H₂I₄NP in P1
functional: optB86b-vdW
formation energy: 0.00 eV/atom

Mg2CrI6 in C2/m
functional: r²SCAN+rVV10
formation energy: -1.01 eV/atom

BF₂O₃RbZn₂ in R32
functional: r²SCAN+rVV10
formation energy: -2.38 eV/atom

Be2Ge in Fm-3m
functional: DFT-PBE
formation energy: 0.25 eV/atom

FeGe₂Pd in P2₁/m
functional: DFT (r2SCAN)
formation energy: -0.17 eV/atom

Mn₄O₅Sr in C2/c
functional: r²SCAN+U
formation energy: -2.15 eV/atom

CaFe2O4-type BaDy₂O₄
functional: DFT (r2SCAN)
formation energy: -3.61 eV/atom

dicesium pentafluoroaluminate in P4/mmm
functional: DFT (r2SCAN)
formation energy: -3.51 eV/atom

Be₃OsV₃ in P6mm
functional: DFT (r2SCAN)
formation energy: -0.26 eV/atom

CuCrF5 in P-1
functional: r²SCAN+U
formation energy: -2.50 eV/atom

ClO₄Y₃ in Cmcm
functional: hybrid DFT (HSE06)
formation energy: -3.55 eV/atom

YSc3O6 in C2/c
functional: DFT-PBE
formation energy: -3.44 eV/atom